Calculated properties

orthorhombic PdZn5(010) (Cmmm, No. 65), thickness t = 5.8 Å | r2SCAN meta-GGA | work function φ 4.4 eV
rhombohedral VMo2C2 (R-3m, No. 166) | DFT-LDA | density of states within about 0.2 eV of the Fermi energy 0.547 states/eV per atom
TiSbSe4 (C2/m), sheet, 2 layers | HSE06+D3(BJ) | calculated band gap 0.0 eV
trigonal BaLaPd2Sb2 (P-3m1, No. 164) | GGA-PBEsol (remark: doubtful) | density of states within about 0.4 eV of the Fermi energy 0.494 states/eV per atom
tetragonal ScTi3As2 (I4mm, No. 107) | r2SCAN meta-GGA | density of states within about 0.4 eV of the Fermi energy 0.764 states/eV per atom
hexagonal ordered Mg2IrGe0.5Si0.5 (P-6m2, No. 187), antimony substitutional on germanium, 1/4 substitution | HSE06 hybrid DFT | density of states within about 0.4 eV of the Fermi energy 0.179 states/eV per atom
rhombohedral Ti2CAs (R-3m, No. 166) | PET-OMAD-S (machine-learned potential) (remark: doubtful: it relaxed to a cell whose proportions differ from the given one's by over 8%) | wavenumber of the lowest-lying optical phonon at the Brillouin zone centre (negative if imaginary) 142.6 1/cm
hexagonal TiWMo2Co12 (P-6m2, No. 187) | OFR2 | density of states within about 0.4 eV of the Fermi energy 0.915 states/eV per atom
tetragonal Sr2La4Sn3O2(101) (I4/mmm, No. 139), thickness t = 9.7 Å | HISS+SOC | conduction band minimum below the vacuum level 2.2 eV
orthorhombic BaSnO3 (Imma, No. 74), gallium substitutional on tin, 1/6 substitution | r2SCAN meta-GGA (remark: doubtful) | energy of substitution 1.8 eV
monoclinic Sr2ScZrO6 (P21/c, No. 14), neutral vacancy on the zirconium sublattice, relative to the pure elements, supercell of 40 atoms | SOGGA (remark: doubtful: it includes the strain energy of another functional's geometry) | formation enthalpy 17.1 eV
rhombohedral ordered InP0.8As0.2 (R-3m, No. 166) | GGA-PBEsol | bulk modulus K 82 GPa
tetragonal Ba2ScO4(100) (I4/mmm, No. 139), thickness t = 4.1 Å | r2SCAN meta-GGA | work function φ 4.3 eV
tetragonal Co3Ni2Si5(110) (P4/mmm, No. 123), thickness t = 7.9 Å | DFT-LDA | work function φ 5.0 eV
orthorhombic Pd4Ag(110) (Immm, No. 71), thickness t = 9.0 Å | r2SCAN meta-GGA | ⟨dNN⟩ 2.736 Å | vertical distance between the film's topmost and bottommost nuclei 7.057 Å | min. internuclear distance 2.710 Å
tetragonal ordered TaVGe0.5Si0.5 (P4mm, No. 99), aluminum substitutional on germanium, 1/4 substitution | PET-OMAD-S (machine-learned potential) | energy of substitution 0.9 eV